Calculated properties

r2SCAN on r2SCAN+rVV10 geometries gives a surface Ti atom (bonded to 2 O and 3 N, and to O of the adsorbate; 1.1 Å below the adsorbate-free surface's top heavy atom; one of 2 alike) beside adsorbed atomic O on O-terminated TiN(111) (1 ML of O on the sites of the next N layer, with H on one third of the O atoms) (coverage 1.08 per nm²) (remark: an idealized termination; a bond of the surface opens) a ground-state Bader charge of Ti of 1.99 e and a final-state partial charge on Ti from Bader analysis, including the charge of the core hole of 1.61 e. ωB97M-V/SMD//B3LYP-D4 with no outer waters and a literature proton hydration energy gives the aqueous equilibrium [TiO2Cl(OH)]²⁻ + Cl⁻ + H⁺ ⇌ [TiOCl2(OH)2]²⁻ (remark: not checked against measurements, and ωB97M-V/SMD's mean absolute error on binding constants is 8.1 log units) a log K at 25 °C of 16.1 and a standard Gibbs energy of reaction (ΔrG°) at 25 °C of -91.8 kJ mol⁻¹. harmonic transition-state theory on r2SCAN+rVV10//rev-vdW-DF2 predicts that the surface reaction NbBr₅_ads + Si_ads → NbBr₄_ads + SiBr_ads on Si-terminated NbSi₂(101̄2) (remark: the same calculation in rev-vdW-DF2 missed its lab check on barriers; further bonds break past the saddle) has a log₁₀(k1/s⁻¹), forward step, per site with θ = 1 for each adsorbed reactant, T = 200 °C of 7.8, a log₁₀(k1/s⁻¹), forward step, per site with θ = 1 for each adsorbed reactant, T = 300 °C of 8.7, a log₁₀(k1/s⁻¹), forward step, per site with θ = 1 for each adsorbed reactant, T = 400 °C of 9.3 and a log10 of the backward rate constant in site⁻¹ s⁻¹ at 300 °C and unit coverages of -0.1. harmonic transition-state theory on optB88-vdW//rev-vdW-DF2 predicts that the reaction SiH3SiH2* → SiH3* + SiH2* on W(110) (remark: the same calculation in rev-vdW-DF2 missed its lab check on barriers; the path may rise further; the barrier may be far too high, as the path may not begin at the reactant's lowest pose; only an estimate, as no saddle converged; further bonds break past the saddle) has a log10 of the backward rate constant in site⁻¹ s⁻¹ at 300 °C and unit coverages of -5.3. r2SCAN+rVV10 predicts that a CuInP2S6-type monolayer of CuInP2S6 (at +2% biaxial strain, uniform polarization reversal at fixed lattice, starting with the dipole pointing up, s is the path length over all atoms) (remark: not checked against measurements) has a height of the mobile cation above the layer's middle at s = 0.36 Å of 1.12 Å, a height of the mobile cation above the layer's middle at s = 0.65 Å of 0.90 Å, a height of the mobile cation above the layer's middle at s = 1.05 Å of 0.55 Å, a height of the mobile cation above the layer's middle at s = 1.49 Å of 0.25 Å, a height of the mobile cation above the layer's middle at s = 1.74 Å of 0.21 Å and a height of the mobile cation above the layer's middle at s = 2.01 Å of 0.00 Å. one-shot HSE06 on r2SCAN+rVV10 orbitals and geometries predicts that a slab model of the tetragonal Hf₀.₅Zr₀.₅O₂ (001) surface (P42/nmc, free-standing, 8 cation layers) (indexed on a 3.6 × 3.6 × 5.2 Å cell, Hf and Zr in alternate planes, with 2 × (O replaced by 2 F) on each face per 26 Å² cell) (remark: not checked against measurements) has a total energy of the corresponding bulk phase relative to the bulk m-phase (P21/c) of 125.5 meV per cation. r2SCAN on HSE06 geometries gives a nitrogen–zinc defect pair (N(O)–Zn(Ga)) in InGaZnO₄ (IGZO) (P2/m) (Ga and Zn ordered in rows, charge +1, spin 1/2, on the O site with 2 Ga and 2 Zn at a mean 1.99 Å, about Cs symmetry, nucleus: O with 1 N at 1.35 Å and 1 In at 2.14 Å, 1.35 Å from the atom with the most spin) (remark: this charge is never the stable one) a nuclear quadrupole coupling constant of ¹⁷O of -11.2 MHz and a ∫(ρ↑ − ρ↓) dV over the atom's Voronoi cell of 0.319 electrons. r2SCAN with HSE06 band edges predicts that a molybdenum-for-hafnium substitution (Mo(Hf)) in hafnon (hafnium orthosilicate) (in the growth that favours it most, with chemical potentials relative to the elements of -2.09 eV for Mo and -7.4 eV for Hf) (remark: not checked against measurements) has a formation energy with the Fermi level at midgap of 1.73 eV. RPBE + Boltzmann transport with electron-phonon scattering predicts that Pt2CdZn (P4/mmm) (remark: the same calculation in r2SCAN missed its lab check) has an electrical resistivity due to phonon scattering at 295 K, current along a of 4.70 micro-ohm cm, a ρc(295 K), phonon-limited of 3.17 micro-ohm cm, an electron-phonon resistivity ρe-ph at 295 K (inverse of the orientationally averaged conductivity) of 4.05 micro-ohm cm and an electron mean free path at 295 K, ρλ/ρph of 29.7 nm. B3LYP-D4/C-PCM predicts that the first transition state in the aqueous oxidation of the Si-Ge bond of SiH-Ge at a corner of a ten-atom cage cut from silicon and capped with H, as on a (111) face, with Si elsewhere (a cluster model of SiGe) by HO2⁻ (3 further explicit waters, etchant at 1 mol/L, multistep oxidation; at this point: Si-O forms) has a distance between the central Si and the leaving Ge of 2.391 Å, a magnitude of the imaginary wavenumber of 86 cm-1, a forming Si–O bond distance of 2.469 Å and an angle between the forming bond and the leaving-group bond of 84 deg. r2SCAN+rVV10//rev-vdW-DF2 predicts that CH₃ adsorbed on the Cl-precovered (7.5 nm⁻²), Al/Ni-terminated NiAl(110) surface (0.94 nm² cell) (remark: the same calculation in rev-vdW-DF2 missed its lab check on clean surfaces) has a binding energy to the surface (negative if bound) of -1.83 eV and a shift in adsorption energy vs. the clean surface (positive if weaker) of -0.14 eV. PBE0-D3(BJ) predicts that the gas-phase reaction GaEt3(thf) → GaEt3 + THF (thf: tetrahydrofuran) (remark: this method missed its lab check) has a bond dissociation energy at 298 K (as an enthalpy) of 55.1 kJ mol⁻¹ and a ΔS of reaction at T = 298 K and p = 1 bar of 168 J/(mol K). r2SCAN+rVV10 predicts that a shorted capacitor of wurtzite Al0.67Sc0.33N (0001) between Al(111) electrodes (16 cation planes thick, ordered alloy with zigzag chains of the rarer cation, fcc Al strained to fit the film, abrupt single-domain model, planes counted from the interface that the polarization points away from) (remark: not checked against measurements; an electrode reconstructed) has a polar cation–anion off-centring along the film normal in cation layer 13 of 0.51 Å, a polar cation–anion off-centring along the film normal in cation layer 14 of 0.50 Å, a polar cation–anion off-centring along the film normal in cation layer 15 of 0.50 Å and a polar cation–anion off-centring along the film normal in cation layer 16 of 0.55 Å. DFT-r2SCAN predicts that Mo-substituted ZnO (P63mc, Zn-site dopant fraction 6.25%, dopant concentration 2.6×10²¹ cm⁻³) (periodic array of neutral dopants, at the undoped r2SCAN lattice, no spin-orbit coupling) (remark: not checked against measurements) has a mean energy of the second-lowest majority-spin Mo d level in the conduction band (above the valence band edge) of 2.86 eV, a bottom of the second-lowest majority-spin Mo d level in the conduction band (above the valence band edge) of 2.50 eV, a top of the second-lowest majority-spin Mo d level in the conduction band (above the valence band edge) of 3.16 eV, a filling of the second-lowest majority-spin Mo d level in the conduction band of 68 % and a share on Mo of the second-lowest majority-spin Mo d level in the conduction band of 65 %. ωB97M-V/SMD//B3LYP-D4 predicts that the aqueous cleavage of the Si-O bond of Si(CH3)2-O in the ring Si(CH3)2O(SiH2O)2 (a cluster model of a low-k organosilicate) by HF (3 further explicit waters, etchant at 1 mol/L, associative path) (remark: this method missed its lab check) has a ΔG‡ at 25 °C (maximum rise in G from the reactants or any prior minimum) of 91.1 kJ mol⁻¹, a log10 of the Eyring rate constant per bond (s⁻¹) at 25 °C and 1 M etchant of -3.2 and a log10 of the dilute-limit bimolecular TST rate constant per bond in M⁻¹ s⁻¹ at 25 °C of -3.2. transition-state theory on ωB97M-V//r2SCAN+rVV10 with a CCSD(T) cluster correction predicts that the etch step (*O)SiF3 + HCl(g) → *OH + SiClF3(g) (HCl breaking the last Si-O back bond; once the site has reacted with 2 HF) on α-cristobalite SiO₂(101) with 4.9 Q3 silanols per nm² (1.63 nm² cell) (remark: r2SCAN+rVV10 missed its lab check on barriers) has a log10 of the pseudo-first-order rate constant in s⁻¹ per free site, from the gas at 1 Torr and 25 °C of -17.1, a log10 of the pseudo-first-order rate constant in s⁻¹ per free site, from the gas at 1 Torr and 250 °C of -9.0, a log10 of the pseudo-first-order rate constant in s⁻¹ per free site, from the gas at 1 Torr and 600 °C of -4.5, a log10 of the rate constant (s⁻¹) from the adsorbed state at 25 °C of -13.9, a log10 of the rate constant (s⁻¹) from the adsorbed state at 250 °C of -3.0 and a log10 of the rate constant (s⁻¹) from the adsorbed state at 600 °C of 2.8.